Q: What does r2SCAN+rVV10 give for the reaction Y(CH3)2* + F* + CH4(g) → Y(CH3)3* + HF(g) at a top Y atom (originally bonded to 8 F) on YF3(010) (1.66 nm² cell) (remark: not checked against measurements)?
A: The ΔE of ligand uptake is 3.83 eV.

Task: estimate the rev-vdW-DF2 result for an adlayer of CHC on Si-terminated IrSi(011) (axes b < a < c) (1.57 nm² cell) (remark: the surface itself rearranges; lies above a mixture of thinner and denser layers in rev-vdW-DF2).
Answer: work function for an areal density of 6.4 adsorbates per nm² 3.96 eV, mean Bader partial charge summed over each adsorbate, at 6.4 adsorbates per square nanometer -0.84 e, work function for an areal density of 11.4 adsorbates per nm² 3.57 eV and mean Bader partial charge summed over each adsorbate, at 11.4 adsorbates per square nanometer -0.85 e